formula & space group & system & measured & theory & remark & result \\
\hline
AsGa4In2P5 & Cm & - & - & LDA & doubtful: it includes the strain energy of another functional's geometry & energy of mixing from InGa2P3 and InGa2As3 in the Cm structure 4.329 meV/atom \\
CdSb-type SbZn(0 1 0) slab & - & 11.7 Å film & bulk SbZn (Pbca): band gap 0.56 eV (298 K, from conductivity slope or optical absorption edge, not stated which) & HSE06@PBE & doubtful & theoretical band gap 0.80 eV \\
CGe2Si & P3m1 & - & - & r²SCAN & - & volume 16.5 Å³/atom \\
ordered SnSSe0.5Te0.5 & P3m1 & neutral missing tin atom (v(Sn)) (next to 3 S and 3 Te), 24-atom cell & - & PBE+D3(BJ) & - & density of states within about 0.4 eV of the Fermi level 0.249 states/eV per atom \\
O4TiV(0 1 0) slab & Cmmm & 9.9 Å film & - & GGA-PBEsol & doubtful: it includes the strain energy of another functional's geometry & surface energy 0.63 J/m2 \\
hexagonal K3Sb(0001) slab & - & 10.7 Å film & K3Sb (hexagonal, P63/mmc): electron affinity 1.6 eV (n-type) & HSE06@PBE & - & electron affinity 1.69 eV \\
Co2B & I4/mcm & (101) surface, 6.5 Å film & - & SevenNet-0 (machine-learned potential) & - & surface energy 2.27 J/m2 \\
AlCu & P4/mmm & - & - & WC & doubtful: it includes the strain energy of another functional's geometry & energy of mixing from Cu and Al in the Fm-3m structure -177.9 meV/atom \\
HfNbS4 & P2/m & nanosheet, 1 layer & - & PBE+D3(BJ) & doubtful & density of states within about 0.2 eV of the Fermi level 0.409 states/eV per atom \\
Nb(1 1 0) slab & Im-3m & 14.0 Å film & - & GGA-PBEsol & - & density of states within about 0.2 eV of the Fermi level 1.424 states/eV per atom \\
ordered PtGe0.25Si0.75 & Pmc2_1 & neutral missing silicon atom (v(Si)) (site 2 of 3), 32-atom cell, from the pure elements & - & PET-MAD-S 1.6 (machine-learned potential) & - & formation energy 1.28 eV \\
ordered In0.5Ga0.5As0.5Sb0.5(11-20) slab & R3m & 4.4 Å film & - & r²SCAN & - & ionization energy 5.27 eV \\